- hydroxyl-covered monoclinic HfO2(-111) with OH densities of 2.3 nm⁻² (terminal) and 2.3 nm⁻² (bridging), surface O atom (bonded to 3 Hf, and to Ti of the adsorbate; 1.3 Å below the adsorbate-free surface's top heavy atom) beside the adsorbed product of the step O-Ti(OiPr)3* + H2O → O-Ti(OH)(OiPr)2* + iPrOH (earlier: Ti(OiPr)4 binds at O-H and loses OiPr as iPrOH), adsorbate coverage of 0.76 per nm²: PBEsol ΔSCF on r2SCAN+rVV10 geometries (remark: its lab check passed, but had no case like this; the product may have lower forms) BE(O 1s) relative to E_vac of the surface prior to adsorption (single-line experimental calibration) 535.25 eV, O 1s binding energy shift relative to the substrate peak -0.10 eV
- TMS-silylated amorphous SiO2 with 2.1 O-SiMe3 and 2.1 OH per nm², O atom (in C11H20O2; bonded to C, and to Si of the surface; accepting an H bond from O) of reacted 2,2,6,6-tetramethyl-3,5-heptanedione (enol) (turned into C12H23O2 (with CH3 from the slab, on Si)), adsorbate coverage of 0.69 per nm²: r2SCAN ΔSCF on r2SCAN+rVV10 geometries (remark: its lab check passed, but had no case like this; one small patch, and a learned potential made the glass; the surface is metastable, as it has a lower form; other products may be lower) BE(O 1s) relative to E_vac of the surface prior to adsorption (single-line experimental calibration) 536.52 eV, O 1s binding energy shift relative to the substrate peak -1.07 eV, initial-state part of BE(O 1s) − BE(substrate O 1s) -0.71 eV, final-state (screening) contribution to the O 1s binding energy shift from the substrate line -0.36 eV